{"formula": "clean β-Ga2O3(010) surface", "case": "surface O atom (bonded to Ga, and to Hf of the adsorbate; 0.8 Å above the adsorbate-free surface's top heavy atom) beside the adsorbed product of the step Hf(NMe2)4 → Hf(NMe2)3* + NMe2*, coverage 0.73 × 10¹⁴ cm⁻²", "xc": "r²SCAN+rVV10", "remark": "the surface is metastable, as it has a lower form; the product may have lower forms", "bond length O-Ga [Å]": 1.84, "bond length O-Hf (to the adsorbate) [Å]": 1.89}
{"formula": "cubic GaP", "case": "pair made of a substitutional O impurity at the P site and a substitutional O impurity at the P site, q = -2, point group C1", "xc": "r²SCAN", "remark": "the cell may be too small", "bond length O-Ga (the shortest at the defect, 64-site cell, one k-point) [Å]": 1.873, "mean distance from O to 3 Ga neighbours (for the defect's O with the longer distance to its nearest Ga, 64-site cell, one k-point) [Å]": 1.978, "net spin moment [μB]": 0}